3C-SiC (F-43m) containing 3.0×10²¹ cm⁻³ of substitutional B_C (6.25% of the C sublattice), periodic array of neutral dopants, at the undoped r2SCAN lattice, no spin-orbit coupling | LAK on r²SCAN geometries (remark: the same calculation in HSE06 missed its lab check) | calculated change in the band gap on doping (between the host-like band edges) -0.346 eV
Si-doped InP (F-43m, 7.3×10²⁰ cm⁻³, 3.7% of In sites substituted), periodic array of neutral dopants, at the undoped r2SCAN+rVV10 lattice, no spin-orbit coupling | HSE06 on r²SCAN geometries (remark: this method missed its lab check) | calculated change in the band gap on doping (between the host-like band edges) -0.201 eV
Cd-doped GaAs (F-43m, 3.4×10²⁰ cm⁻³, 1.56% of Ga sites substituted), periodic array of neutral dopants, at the undoped r2SCAN lattice, no spin-orbit coupling | LAK on r²SCAN geometries (remark: the same calculation in HSE06 missed its lab check) | calculated change in the band gap on doping (between the host-like band edges) -0.056 eV
Ge:Pb (Fd-3m, [Pb] = 6.8×10²⁰ cm⁻³, 1.56% of Ge sites), periodic array of neutral dopants, at the undoped r2SCAN lattice, no spin-orbit coupling, conduction band edge taken at L | LAK on r²SCAN geometries (remark: the same calculation in HSE06 missed its lab check) | calculated change in the band gap on doping (between the host-like band edges) -0.047 eV
3C-SiC (F-43m) with As on 6.25% of the C sites (3.0×10²¹ cm⁻³), periodic array of neutral dopants, at the undoped r2SCAN lattice, no spin-orbit coupling | HSE06 on r²SCAN geometries (remark: this method missed its lab check) | calculated change in the band gap on doping (between the host-like band edges) -0.433 eV
hexagonal GaN (P63mc) in which Be substitutes for 2.08% of the Ga (dopant concentration 9.2×10²⁰ cm⁻³), periodic array of neutral dopants, at the undoped r2SCAN lattice, no spin-orbit coupling | TASK on r²SCAN geometries (remark: the same calculation in HSE06 missed its lab check) | calculated change in the band gap on doping (between the host-like band edges) 0.007 eV
Ge-doped GaAs (F-43m, 3.4×10²⁰ cm⁻³, 1.56% of As sites substituted), periodic array of neutral dopants, at the undoped r2SCAN lattice, no spin-orbit coupling | r²SCAN (remark: the same calculation in HSE06 missed its lab check) | calculated change in the band gap on doping (between the host-like band edges) -0.041 eV
Ge:Sn (Fd-3m, [Sn] = 6.8×10²⁰ cm⁻³, 1.56% of Ge sites), periodic array of neutral dopants, at the undoped r2SCAN lattice, no spin-orbit coupling, conduction band edge taken at L | LAK on r²SCAN geometries (remark: the same calculation in HSE06 missed its lab check) | calculated change in the band gap on doping (between the host-like band edges) -0.005 eV
B-doped 4H-SiC (P6₃mc, 1.3×10²¹ cm⁻³, 2.78% of Si sites substituted), periodic array of neutral dopants, site beside 4 C (hexagonal), at the undoped r2SCAN lattice, site symmetry 3m, no spin-orbit coupling | TASK on r²SCAN geometries (remark: the same calculation in HSE06 missed its lab check; another form is close in energy, and other methods may prefer it) | calculated change in the band gap on doping (between the host-like band edges) -0.055 eV
2H-WS2 (P63/mmc) with N on 2.08% of the S sites (7.7×10²⁰ cm⁻³), bulk layered crystal, periodic array of neutral dopants, at the undoped r2SCAN+rVV10 lattice, no spin-orbit coupling | r²SCAN on r²SCAN+rVV10 geometries (remark: the same calculation in HSE06 missed its lab check) | calculated change in the band gap on doping (between the host-like band edges) -0.104 eV
Si:Ge (Fd-3m, [Ge] = 7.7×10²⁰ cm⁻³, 1.56% of Si sites), periodic array of neutral dopants, at the undoped r2SCAN lattice, no spin-orbit coupling | HSE06 on r²SCAN geometries (remark: this method missed its lab check) | calculated change in the band gap on doping (between the host-like band edges) -0.007 eV
heavily magnesium-doped ZnO (P63mc, 2.78% of the zinc replaced, 1.2×10²¹ dopant atoms/cm³), periodic array of neutral dopants, at the undoped r2SCAN lattice, no spin-orbit coupling | LAK on r²SCAN geometries (remark: the same calculation in HSE06 missed its lab check) | calculated change in the band gap on doping (between the host-like band edges) 0.063 eV
3C-SiC:Al (F-43m, 0.926% of Si sites, [Al] = 4.5×10²⁰ cm⁻³), periodic array of neutral dopants, at the undoped r2SCAN lattice, no spin-orbit coupling | TASK on r²SCAN geometries (remark: the same calculation in HSE06 missed its lab check) | calculated change in the band gap on doping (between the host-like band edges) -0.021 eV
InP (space group F-43m) doped with Ge to 1.2×10²¹ cm⁻³ (6.25% substitution of P), periodic array of neutral dopants, at the undoped r2SCAN+rVV10 lattice, no spin-orbit coupling | LAK on r²SCAN geometries (remark: the same calculation in HSE06 missed its lab check) | calculated change in the band gap on doping (between the host-like band edges) -0.173 eV
2H-MoSe2 (P63/mmc) with V on 3.12% of the Mo sites (5.0×10²⁰ cm⁻³), bulk layered crystal, periodic array of neutral dopants, at the undoped r2SCAN+rVV10 lattice, no spin-orbit coupling | TASK on r²SCAN+rVV10 geometries (remark: the same calculation in HSE06 missed its lab check) | calculated change in the band gap on doping (between the host-like band edges) -0.046 eV
SnO2 (P42/mnm) with F on 1.56% of the O sites (8.6×10²⁰ cm⁻³), periodic array of neutral dopants, at the undoped r2SCAN lattice, no spin-orbit coupling | TASK on r²SCAN geometries (remark: the same calculation in HSE06 missed its lab check) | calculated change in the band gap on doping (between the host-like band edges) -0.059 eV
heavily tin-doped GaN (P63mc, 2.78% of the gallium replaced, 1.2×10²¹ dopant atoms/cm³), periodic array of neutral dopants, at the undoped r2SCAN lattice, no spin-orbit coupling | r²SCAN (remark: the same calculation in HSE06 missed its lab check) | calculated change in the band gap on doping (between the host-like band edges) -0.122 eV
Bi-doped SiGe (F-43m, 3.7×10²⁰ cm⁻³, 1.56% of Ge sites substituted), ordered alloy, periodic array of neutral dopants, at the undoped r2SCAN lattice, no spin-orbit coupling | LAK on r²SCAN geometries (remark: the same calculation in HSE06 missed its lab check) | calculated change in the band gap on doping (between the host-like band edges) -0.036 eV
GaAs (space group F-43m) doped with Cd to 1.4×10²¹ cm⁻³ (6.25% substitution of Ga), periodic array of neutral dopants, at the undoped r2SCAN lattice, no spin-orbit coupling | HSE06 on r²SCAN geometries (remark: this method missed its lab check) | calculated change in the band gap on doping (between the host-like band edges) -0.057 eV
2H-phase MoSe2 (P63/mmc) with 2% Re-for-Mo substitution (dopant concentration 3.2×10²⁰ cm⁻³), bulk layered crystal, periodic array of neutral dopants, at the undoped r2SCAN+rVV10 lattice, no spin-orbit coupling | r²SCAN on r²SCAN+rVV10 geometries (remark: the same calculation in HSE06 missed its lab check) | calculated change in the band gap on doping (between the host-like band edges) -0.013 eV
heavily silicon-doped ZnO (P63mc, 6.25% of the zinc replaced, 2.6×10²¹ dopant atoms/cm³), periodic array of neutral dopants, at the undoped r2SCAN lattice, no spin-orbit coupling | TASK on r²SCAN geometries (remark: the same calculation in HSE06 missed its lab check) | calculated change in the band gap on doping (between the host-like band edges) -0.433 eV
C-doped SiGe (F-43m, 7.3×10²⁰ cm⁻³, 3.12% of Ge sites substituted), ordered alloy, periodic array of neutral dopants, at the undoped r2SCAN lattice, no spin-orbit coupling | LAK on r²SCAN geometries (remark: the same calculation in HSE06 missed its lab check; other states lie between the host-like edges) | calculated change in the band gap on doping (between the host-like band edges) -0.034 eV
2H-WS2 (P63/mmc) with Br on 6.25% of the S sites (2.3×10²¹ cm⁻³), bulk layered crystal, periodic array of neutral dopants, at the undoped r2SCAN+rVV10 lattice, no spin-orbit coupling | LAK on r²SCAN+rVV10 geometries (remark: the same calculation in HSE06 missed its lab check) | calculated change in the band gap on doping (between the host-like band edges) -0.187 eV
R3m InGaZnO4 with 25% of the Ga atoms replaced by Sn (3.1×10²¹ cm⁻³), crystal with Ga and Zn in separate layers, periodic array of neutral dopants, at the undoped r2SCAN lattice, no spin-orbit coupling | r²SCAN (remark: the same calculation in HSE06 missed its lab check) | calculated change in the band gap on doping (between the host-like band edges) -0.302 eV
InP (space group F-43m) doped with Sn to 1.2×10²¹ cm⁻³ (6.25% substitution of In), periodic array of neutral dopants, at the undoped r2SCAN+rVV10 lattice, no spin-orbit coupling | LAK on r²SCAN geometries (remark: the same calculation in HSE06 missed its lab check; its carriers are neither clearly free nor bound) | calculated change in the band gap on doping (between the host-like band edges) -0.145 eV
SiGe (space group F-43m) doped with C to 1.5×10²¹ cm⁻³ (6.25% substitution of Ge), ordered alloy, periodic array of neutral dopants, at the undoped r2SCAN lattice, no spin-orbit coupling | TASK on r²SCAN geometries (remark: the same calculation in HSE06 missed its lab check; other states lie between the host-like edges) | calculated change in the band gap on doping (between the host-like band edges) -0.028 eV
C2/m β-Ga2O3 with 2.78% F-for-O substitution (1.6×10²¹ dopants per cm³), periodic array of neutral dopants, site beside 3 Ga (1 of them tetrahedral), at the undoped r2SCAN lattice, site symmetry m, no spin-orbit coupling | r²SCAN (remark: the same calculation in HSE06 missed its lab check; another form is close in energy, and other methods may prefer it) | calculated change in the band gap on doping (between the host-like band edges) -0.091 eV
R3m InGaZnO4 with 25% of the Ga atoms replaced by Lu (3.1×10²¹ cm⁻³), crystal with Ga and Zn in separate layers, periodic array of neutral dopants, at the undoped r2SCAN lattice, no spin-orbit coupling | LAK on r²SCAN geometries (remark: the same calculation in HSE06 missed its lab check) | calculated change in the band gap on doping (between the host-like band edges) 0.171 eV
C2/m β-Ga2O3 with 1.11% F substitution on the O sublattice (6.3×10²⁰ dopants/cm³), periodic array of neutral dopants, site beside 3 Ga (1 of them tetrahedral), at the undoped r2SCAN lattice, site symmetry m, no spin-orbit coupling | LAK on r²SCAN geometries (remark: the same calculation in HSE06 missed its lab check; another form is close in energy, and other methods may prefer it) | calculated change in the band gap on doping (between the host-like band edges) -0.042 eV
heavily magnesium-doped GaN (P63mc, 6.25% of the gallium replaced, 2.7×10²¹ dopant atoms/cm³), periodic array of neutral dopants, at the undoped r2SCAN lattice, no spin-orbit coupling | HSE06 on r²SCAN geometries (remark: this method missed its lab check) | calculated change in the band gap on doping (between the host-like band edges) -0.051 eV
Ge:C (Fd-3m, [C] = 2.0×10²⁰ cm⁻³, 0.463% of Ge sites), periodic array of neutral dopants, at the undoped r2SCAN lattice, no spin-orbit coupling, conduction band edge taken at L | TASK on r²SCAN geometries (remark: the same calculation in HSE06 missed its lab check; other states lie between the host-like edges; the band edge that is followed isn't the host's outermost in this method) | calculated change in the band gap on doping (between the host-like band edges) -0.033 eV
In2O3 (Ia-3) doped on In sites at an atomic ratio Ga/(Ga + In) = 6.25% (1.9×10²¹ cm⁻³), periodic array of neutral dopants, site beside 6 O, at the undoped r2SCAN lattice, site symmetry -3, no spin-orbit coupling | r²SCAN (remark: the same calculation in HSE06 missed its lab check; another form is close in energy, and other methods may prefer it) | calculated change in the band gap on doping (between the host-like band edges) -0.045 eV